DFT results

At the r2SCAN+D3(BJ)-ATM level, V₄Se₃S₅ (Cm, #8) shows a volume of 19.2 Å³ per atom.

According to r2SCAN, TaAg₂In (P2/m, #10) has a volume of 18.6 Å³ per atom.

At the r2SCAN level, Ti₅SiMo₂Ru₄ (I4/mmm, #139) shows a volume of 14.4 Å³ per atom.

According to r2SCAN, ReIr₅ (Cmmm, #65) has a volume of 14.3 Å³ per atom.

According to r2SCAN+rVV10, ScNbCo₄ (F4̄3m, #216) has a volume of 12.5 Å³ per atom.

At the MACE-MPA-0 (machine-learned potential) level, PbCd₃S₄ (Cm, #8) shows a volume of 27.4 Å³ per atom.

According to LDA, Li₂RuIn (F4̄3m, #216) has a volume of 14.8 Å³ per atom.

According to LDA, In₂Al₂P₃Sb (R3m, #160) has a volume of 24.5 Å³ per atom.